Calculated properties

| compound | symmetry | system | theory | remark | result |
|---|---|---|---|---|---|
| C (carbon) | Fd3̄m, #227 | Cl_C center, q = +1, without phonon-carrier scattering | HSE06 (partly with r2SCAN force constants) + T-matrix and Boltzmann transport | the same calculation in r2SCAN missed its lab check on dopants that give free carriers; from a small supercell, whose images affect the defect strongly | defect concentration for a 10% reduction in lattice thermal conductivity at 300 K 9.2e+17 per cm³; defect concentration for a 50% reduction in lattice thermal conductivity at 300 K 1.3e+19 per cm³ |
| bixbyite indium oxide | Ia3̄, #206 | As_O center, off-centre As configuration with q = +1, phonon–electron scattering omitted | PBEsol (partly with r2SCAN force constants) + T-matrix and Boltzmann transport | the same calculation in r2SCAN missed its lab check on dopants that give free carriers; the defect's scattering is probably a little low | defect concentration for a 10% reduction in lattice thermal conductivity at 300 K 2e+19 per cm³; defect concentration for a 50% reduction in lattice thermal conductivity at 300 K 3.9e+20 per cm³ |
| β-gallium oxide | - | vacancy on O's site, threefold-coordinated O site (two octahedral Ga neighbors), neutral charge state, directionally averaged | HSE06 (partly with r2SCAN force constants) + T-matrix and Boltzmann transport | the same calculation in r2SCAN missed its lab check; a lower structure may have been missed; this charge state may not be the stable one | defect concentration for a 10% reduction in lattice thermal conductivity at 300 K 4.5e+19 per cm³; defect concentration for a 50% reduction in lattice thermal conductivity at 300 K 9.5e+20 per cm³ |
| zinc-blende InP | F-43m | Ge on In's site, charge +1, no free-carrier scattering | PBEsol (partly with r2SCAN force constants) + T-matrix and Boltzmann transport | the same calculation in r2SCAN missed its lab check on dopants that give free carriers; the defect's scattering is probably a little low | defect concentration for a 10% reduction in lattice thermal conductivity at 300 K 1.1e+19 per cm³; defect concentration for a 50% reduction in lattice thermal conductivity at 300 K 1.8e+20 per cm³ |
| 4H-silicon carbide | - | Hf_C center, 4H crystal, +2 charged defect, Hf relaxes away from the C h-site, interstitial-like with an adjacent vacancy, no scattering by free electrons or holes, direction-averaged | r2SCAN + T-matrix and Boltzmann transport | this method missed its lab check on dopants that give free carriers; the defect's scattering is probably a little low | defect concentration for a 10% reduction in lattice thermal conductivity at 300 K 7.3e+17 per cm³; defect concentration for a 50% reduction in lattice thermal conductivity at 300 K 1.5e+19 per cm³ |
| zincblende gallium phosphide | F4̄3m, #216 | H_P center, charge-neutral defect, H relaxed from the lattice site to an interstitial-like position next to a vacancy | PBEsol (partly with r2SCAN force constants) + T-matrix and Boltzmann transport | the same calculation in r2SCAN missed its lab check | defect concentration for a 10% reduction in lattice thermal conductivity at 300 K 1.6e+18 per cm³; defect concentration for a 50% reduction in lattice thermal conductivity at 300 K 2.8e+19 per cm³ |
| alpha-Al2O3 | R-3c | Na on Al's site, charge -2, no free-carrier scattering, averaged over directions | HSE06 (partly with r2SCAN force constants) + T-matrix and Boltzmann transport | the same calculation in r2SCAN missed its lab check on dopants that give free carriers; the defect's scattering is probably a little low | defect concentration for a 10% reduction in lattice thermal conductivity at 300 K 6.7e+19 per cm³ |
| ZnInGaO4 | R3m | Hf on In's site, ordered model, charge +1, no free-carrier scattering, averaged over directions | r2SCAN + T-matrix and Boltzmann transport | this method missed its lab check on dopants that give free carriers; the defect's scattering is probably a little low; the real, disordered material conducts heat much less well | defect concentration for a 10% reduction in lattice thermal conductivity at 300 K 7.4e+19 per cm³ |